| formula | system | functional | result |
|---|---|---|---|
| transition state in the aqueous cleavage of the Ge-O bond of Ge(SiH3)3-OH (a cluster model of SiGe) by H3PO4 | 3 further explicit waters, etchant at 1 mol/L, direct path with no adduct; at this point: Ge-O forms, Ge-O breaks and 2 H transfers | ωB97M-V/SMD//B3LYP-D4 | Wiberg index of the scissile Ge–O bond to the leaving group 0.61; IAO-derived charge of the germanium center 0.30 e; q_IAO(leaving O) -0.84 e; Wiberg bond index of the forming Ge–O bond 0.10 |
| TS1 for Ge–O bond cleavage in Ge(OH)-OGeOH (GeO cluster model) by aqueous OH⁻ | 3 further explicit waters, etchant at 1 mol/L, associative path; at this point: Ge-O forms and H transfer | ωB97M-V/SMD//B3LYP-D4 | Wiberg index of the scissile Ge–O bond to the leaving group 0.91; IAO-derived charge of the germanium center 0.88 e; q_IAO(leaving O) -0.92 e; Wiberg bond index of the forming Ge–O bond 0.04 |
| IM2 in H2O-driven scission of the Ge–O bond of the GeO2 model cluster Ge(OH)3–OGe(OH)3 in water | 2 further explicit waters, in pure water, associative path; at this point: adduct | ωB97M-V/SMD//B3LYP-D4 | Wiberg index of the scissile Ge–O bond to the leaving group 0.55; IAO-derived charge of the germanium center 1.72 e; q_IAO(leaving O) -0.96 e |
| transition state in the aqueous cleavage of the Ge-O bond of GeH(SiH3)2-OH (a cluster model of SiGe) by H2O2 (keeping its O-O bond) | 3 further explicit waters, etchant at 1 mol/L, direct path with no adduct; at this point: Ge-O forms, Ge-O breaks and 4 H transfers | ωB97M-V/SMD//B3LYP-D4 | Wiberg index of the scissile Ge–O bond to the leaving group 0.49; IAO-derived charge of the germanium center 0.48 e; q_IAO(leaving O) -0.90 e; Wiberg bond index of the forming Ge–O bond 0.31 |